Simulation summary

Task: estimate the GGA-PBEsol result for hexagonal BaLaZn4 in P6/mmm, #191.
Answer: volume per atom 24.2 A^3/atom

Task: estimate the MACE-MPA-0 (machine-learned potential) result for orthorhombic CsNa2Bi in Pmmn, #59 (-1% uniaxial strain along [010]).
Answer: volume per atom 41.4 A^3/atom